{"compound": "RuCl(CO)₃* + AlH₃Cl* → RuHCl(CO)₃* + AlH₂Cl* on Ru(0001)", "method": "harmonic transition-state theory on r2SCAN+rVV10//rev-vdW-DF2", "remark": "the same calculation in rev-vdW-DF2 missed its lab check on barriers; only an estimate, as no saddle converged", "log10 of the site-normalized forward rate constant in s⁻¹ at unit coverages, 200 °C": -0.6, "log10 of the site-normalized forward rate constant in s⁻¹ at unit coverages, 300 °C": 1.9, "log10 of the site-normalized forward rate constant in s⁻¹ at unit coverages, 400 °C": 3.6}
{"compound": "rutile SnO₂", "space_group": "P4₂/mnm", "system": "point defect Hf(Sn), electrically neutral", "method": "hybrid DFT (HSE06)", "Hf–O distance to the 2 nearest O neighbors [Å]": 2.07, "stretching force constant between hafnium and each of its 2 nearest oxygen atoms [eV/Å²]": 5.6, "d(Hf–O) for the 3rd–6th nearest O atoms [Å]": 2.07, "Hf–O stretching force constant for the 3rd to 6th nearest O atoms [eV/Å²]": 6.3}
{"compound": "aniline adsorbed on bare β-Ga2O3(010)", "system": "coverage 0.73 per nm², intact", "method": "r2SCAN+rVV10", "remark": "the surface is metastable, as it has a lower form", "q_ads (Bader, net) [e]": 0.21, "vacuum-level change caused by the adsorbate [eV]": -1.21}
{"compound": "amorphous In-Ga-O with In:Ga = 1:5", "system": "Ga atom (with a share of the trapped electrons; neighbours O at 1.88, 1.91 and 2.07 Å; nearest metal In at 2.81 Å; 1.28 Å from the defect) at an O vacancy (charge 0; the missing O was bonded to 1 In and 3 Ga; nearest metals Ga at 1.3 Å, In at 2.2 Å, Ga at 2.4 Å, Ga at 3.0 Å and In at 3.5 Å)", "method": "DFT (r2SCAN)", "remark": "such values missed their lab check; a learned potential made the glass", "quadrupole interaction constant C_Q of the ⁷¹Ga nucleus [MHz]": 33.9, "asymmetry ηQ of the quadrupole coupling tensor": 0.55}
{"compound": "hydrogen interstitial (H_i) in a-In-Ga-Zn-O with In:Ga:Zn = 2:1:3", "system": "q = -1, O–H group with O–Zn = 2.05, 2.09 Å, O–In = 2.27 Å, H···O = 1.61 Å to the next O", "method": "DFT (r2SCAN)", "remark": "a learned potential made the glass; this method's wavenumbers just missed their lab check", "harmonic O-H stretching frequency [1/cm]": 2729, "O–H distance [Å]": 1.014, "Bader charge of the hydrogen atom [e]": 0.60}
{"compound": "SiO₂(101) (α-cristobalite, 4.9 Si-H/nm²)", "system": "reaction Si-H* + SiMe3(NMe2) → Si-NMe2* + SiHMe3 (SiMe3(NMe2) = (dimethylamino)trimethylsilane), 1.63 nm² surface unit cell", "method": "optB88-vdW//r2SCAN+rVV10", "remark": "r2SCAN+rVV10 missed its lab check on barriers", "ΔE‡ (from the adsorbed state) [eV]": 1.50, "energy of the transition state with respect to the separated reactants [eV]": 0.92}
{"compound": "ferroelectric t-KNbO₃(001) (P4mm) between (001)-oriented palladium plates with no voltage across them", "system": "17 cation planes thick, ending in NbO2, fcc Pd strained to fit the film, abrupt single-domain model", "method": "r2SCAN+rVV10", "remark": "not checked against measurements; sensitive to the k-mesh; carriers spilled into the film in r2SCAN+rVV10, so barriers and fields reflect a pinned band edge, not the interface", "electric displacement field at the center of the film [μC/cm²]": 30.2}
{"compound": "reaction Mo((CH3)3CN)2(N(CH3)2)2* → Mo((CH3)3CN)(N(CH3)2)2* + (CH3)3CN* on Mo(321)", "method": "rev-vdW-DF2", "remark": "this method puts whole depositions too far uphill", "ΔEr (each adsorbed species calculated separately) [eV]": -2.11}
{"compound": "Ta₂N", "space_group": "P3̄1m", "system": "vacancy-assisted manganese migration, substitutional on the Ta site, paired with a Ta vacancy, chemical potentials limited by the elemental phases or spontaneous vacancy formation, competing compounds neglected", "method": "optB86b-vdW on r2SCAN geometries", "remark": "the same calculation in r2SCAN missed its lab check; diffusion in real samples may be far faster", "diffusion activation energy at the equilibrium vacancy concentration under Ta-rich conditions [eV]": 5.40, "diffusion activation energy at the equilibrium vacancy concentration under N-rich conditions [eV]": 3.85}
{"compound": "elementary step CCN* + * → C2* + N* on Ir(211)", "method": "harmonic transition-state theory on RPBE//rev-vdW-DF2", "decadic logarithm of the forward rate coefficient in s⁻¹ at 200 °C": -4.2, "decadic logarithm of the forward rate coefficient in s⁻¹ at 300 °C": -1.3, "decadic logarithm of the forward rate coefficient in s⁻¹ at 400 °C": 0.8, "log₁₀(k_−1/s⁻¹), reverse step, per site with θ = 1 for each reacting adsorbate, T = 300 °C": -8.0}
{"compound": "single Sc atom on suspended single-layer 1H-MoSe₂ with one V_Se in the top face", "method": "r2SCAN+rVV10", "remark": "this method missed its lab check", "E_sheet + E_free atom − E_sheet+atom at the most stable site [eV]": 5.30, "energy at the penetration transition state, referenced to the free atom [eV]": -1.47, "energy relative to bulk Sc at its deepest site [eV]": -1.10, "energy of the penetration transition state referenced to bulk Sc [eV]": 2.73, "ΔE at the most stable site, relative to an adatom on the defect-free sheet [eV]": -3.29, "energy difference between the penetration transition state and an adatom on the pristine sheet, positive if the transition state is higher [eV]": 0.53}
{"compound": "the reaction Ni(Cp)* → Ni(cyclo[CCHCHCHCH])* + H* on Ni(111)", "method": "RPBE//rev-vdW-DF2", "remark": "this method puts whole depositions too far uphill", "ΔEr (each adsorbed species calculated separately) [eV]": 0.82}